orthorhombic Cl1 Li3 N1 Ni1 (space group Imm2); r2SCAN; calculated density: 2.21 g/cc; E_compound − E_competing phases: 40 meV per atom; cohesive energy: 3.50 eV atom⁻¹; DOS(EF): 0.19 per eV per atom
hexagonal molybdenum technetium telluride MoTcTe2 (space group P-6); r²SCAN+rVV10; calculated density: 7.02 g/cc; E_compound − E_competing phases: 58 meV per atom; cohesive energy: 4.68 eV atom⁻¹; DOS(EF): 0.27 per eV per atom
PbCeThO6 (space group Imm2); r²SCAN+rVV10; calculated density: 9.19 g/cc; E_compound − E_competing phases: 113 meV per atom; cohesive energy: 6.34 eV atom⁻¹
hexagonal erbium beryllium silicide ErBeSi (space group P63/mmc); r2SCAN; calculated density: 6.68 g/cc; E_compound − E_competing phases: -56 meV per atom; DOS(EF): 0.38 per eV per atom
tetragonal magnesium platinum aluminum germanide Mg2Pt3AlGe3 (space group I-4m2); r2SCAN; calculated density: 8.99 g/cc; E_compound − E_competing phases: 27 meV per atom; cohesive energy: 4.62 eV atom⁻¹; DOS(EF): 0.38 per eV per atom
kyawthuite (BiSbO4) (space group C2/c); vdW-DF-cx; calculated density: 8.40 g/cc; E_compound − E_competing phases: -65 meV per atom
orthorhombic thallium niobium oxide Tl3NbO4 (space group Imm2); r2SCAN; calculated density: 7.46 g/cc; E_compound − E_competing phases: 12 meV per atom; cohesive energy: 4.72 eV atom⁻¹
trigonal C2 N1 Th3 (space group P-3m1); r2SCAN; calculated density: 10.80 g/cc; E_compound − E_competing phases: 0 meV per atom; cohesive energy: 7.18 eV atom⁻¹; DOS(EF): 0.27 per eV per atom
tetragonal lutetium rhenium telluride Lu4ReTe2 (space group P4/mmm); r²SCAN+rVV10; calculated density: 10.75 g/cc; E_compound − E_competing phases: 486 meV per atom; cohesive energy: 4.85 eV atom⁻¹; DOS(EF): 0.71 per eV per atom
Sc2CuGa (space group Fm-3m); PBEsol; calculated density: 5.31 g/cc; DOS(EF): 0.68 per eV per atom
orthorhombic barium platinum silicide Ba4Pt3Si (space group Amm2); r2SCAN; calculated density: 7.73 g/cc; E_compound − E_competing phases: 124 meV per atom; cohesive energy: 4.51 eV atom⁻¹; DOS(EF): 0.73 per eV per atom
monoclinic Cl2 O3 Po1 Zn2 (space group P21/m); r²SCAN+rVV10; calculated density: 5.61 g/cc; E_compound − E_competing phases: 32 meV per atom; cohesive energy: 3.48 eV atom⁻¹